| Crystal | System | Functional | Remark | Result |
|---|---|---|---|---|
| amorphous HfO2 with 6.7 OH per nm² | diethylzinc adsorbed on a full inhibitor layer of aniline (bound by aniline + OH* → C6H6N* + H2O; 4.2 per nm²), 1.19 nm² cell, gas at 10 Pa | transition-state theory on ωB97M-V//r²SCAN+rVV10 | not checked against measurements; one patch of a glass that a learned potential made; with estimated vibrations | base-10 logarithm of the equilibrium fractional coverage of the intact adsorbate at 250 °C, without reactions -7.3 |
| amorphous SiO2 with 4.1 OH/nm² | reaction O-[C3H9Si]* + GaCl3 → O-GaCl2* + [C3H9Si]Cl at a full inhibitor layer of (dimethylamino)trimethylsilane (bound by SiMe3(NMe2) + H* → SiC3H9* + C2H7N; 2.8 per nm²), lateral cell area 1.45 nm², under 10 Pa of gas | transition-state theory on rev-vdW-DF2//r²SCAN+rVV10 | not checked against measurements; one patch of a glass that a learned potential made; the slab has a lower form; with estimated vibrations | base-10 logarithm of the per-site net rate in s⁻¹ at 150 °C, assuming no competing reactions -13.3; base-10 logarithm of the per-site net rate in s⁻¹ at 250 °C, assuming no competing reactions -10.9; base-10 logarithm of the per-site net rate in s⁻¹ at 350 °C, assuming no competing reactions -9.3 |
| bare copper(110) | HfCl4 adsorbed on a full inhibitor layer of aniline (bound by aniline → C6H6N* + ½ H2; 3.7 per nm²), less one molecule per cell,, 1.08 nm² supercell | r²SCAN+rVV10 | - | shortest adsorbate–surface Cl–Cu distance (Cl of the adsorbate, Cu of the surface) 2.28 angstrom; d_min(Hf_molecule–N_inhibitor) 2.17 angstrom; vertical distance of the precursor's Hf above the undisturbed layer's highest heavy atom -2.9 angstrom; sum of the Bader net atomic charges over the adsorbed molecule -0.14 e |
| bare ruthenium(0001) | reaction [C4H9O3Si]H* + RuO4 → [C4H9O3Si]RuO3(OH)* at a full inhibitor layer of butyltrihydroxysilane (bound by Si(nBu)(OH)3 → SiC4H11O3* + ½ H2; 5.1 per nm²), less one molecule per cell,, 1.57 nm² supercell | r²SCAN+rVV10 | not checked against measurements; the reference layer relaxed to a lower form; the top may be a constrained point on the way into the layer | ΔE_TS (vs. separated reactants) -2.74 eV |
| bare tungsten(110) | reaction Ru(EtCp)2 → C14H17Ru* + H* (by C-H scission; Ru(EtCp)2 = bis(ethylcyclopentadienyl)ruthenium) at a full inhibitor layer of butanethiol (bound by BuSH → C4H9S* + ½ H2; 6.1 per nm²), less one molecule per cell,, lateral cell area 1.48 nm², under 10 Pa of gas | transition-state theory on optB88-vdW//r²SCAN+rVV10 | not checked against measurements; an unconfirmed saddle; the reference layer relaxed to a lower form; with estimated vibrations | Arrhenius activation energy of the reaction from the adsorbed state at 250 °C 1.23 eV; log10 k_fwd (k_fwd in s⁻¹, adsorbed reactant) at 250 °C 0.8; log k_b (base 10, backward reaction, s⁻¹) at 250 °C 8.7; base-10 logarithm of the reactive sticking coefficient, 250 °C -10.9 |
| clean TiN (100) facet | reaction [C4H9S]* + Si2Cl6 → Cl* + [C4H9S]Si(SiCl3)Cl2 at a full inhibitor layer of butanethiol (bound by BuSH → C4H9S* + ½ H2; 5.6 per nm²), lateral cell area 1.78 nm², under 10 Pa of gas | transition-state theory on rev-vdW-DF2//r²SCAN+rVV10 | not checked against measurements; from a constrained structure, not a true saddle; the reference layer relaxed to a lower form; the top may be a constrained point on the way into the layer; with estimated vibrations | Arrhenius activation energy of the reaction from the adsorbed state at 400 °C 3.57 eV; log10 k_fwd (k_fwd in s⁻¹, adsorbed reactant) at 400 °C -14.9; base-10 logarithm of the reactive sticking coefficient, 400 °C -30.4 |
| OH-terminated amorphous Al2O3 (7.2 OH per nm²) carrying O-Ru(C5H5)* formed via O-H* + RuCp2 → O-Ru(C5H5)* + CpH | reaction Ru(C5H5)* + H2 → RuH(C5H5)* + H* (with that H on an atom that held the fragment), lateral cell area 1.11 nm², under 10 Pa of gas | transition-state theory on r²SCAN+rVV10 | not checked against measurements; one patch of a glass that a learned potential made; the slab has a lower form | log k_b (base 10, backward reaction, s⁻¹) at 250 °C 7.8 |